HfTiTaPd (P4mm), Zr on the Ti site, site fraction 1/8; HSEsol; density of states within about 0.4 eV of the Fermi level 0.698 states/eV per atom